Simulation summary

(100)-oriented S2SnSr surface (P2_1/m, #11), film 8.4 angstroms in thickness; HSE06 hybrid DFT; E_vac − E_CBM: 2.84 eV
Ga4In2S3Te3 (Cm, #8), ultrathin sheet, 1-layer-thick film; rVV10 (remark: doubtful); E_vac − E_CBM: 4.58 eV
Br2Ti, substitutional vanadium impurity at the titanium site in a sheet, 25% V doping; DFT-LDA (remark: doubtful: the cells may be in different spin or electronic states, so their differences needn't come from the stated change); E_vac − E_CBM: 4.22 eV
(110)-oriented MgO4S surface (I4_1/amd, #141), film 11.6 angstroms in thickness; DFT (PBEsol); E_vac − E_CBM: 2.74 eV
CdSiPAs (Cc), (010) surface, 4.1 Å film; r2SCAN+D3(BJ); E_vac − E_CBM: 4.33 eV
(010)-oriented Ca5MgS6 surface (C2/m, #12), film 5.9 angstroms in thickness; HSE12s; E_vac − E_CBM: 2.07 eV
(010)-oriented AlAsInP surface (Pmm2, #25), film 10.2 angstroms in thickness; TASK; E_vac − E_CBM: 3.76 eV
Ba3NF3 (P21/m), (010) surface, 4.0 Å film; DFT (PBEsol); E_vac − E_CBM: 1.23 eV
SrInAlTe4 (P4/nbm), (100) surface, 8.2 Å film; DFT (PBEsol); E_vac − E_CBM: 4.12 eV
InGa5Se2S4 (Cm), sheet, 1 layer; r2SCAN+D3(BJ) (remark: doubtful); E_vac − E_CBM: 3.88 eV
(010)-oriented GeO4Zr surface (P2_1/c, #14), film 7.0 angstroms in thickness; WC; E_vac − E_CBM: 4.62 eV
(010)-oriented F4NiSr surface (Cmc2_1, #36), film 21.5 angstroms in thickness; DFT-LDA (remark: not the ground state); E_vac − E_CBM: 4.98 eV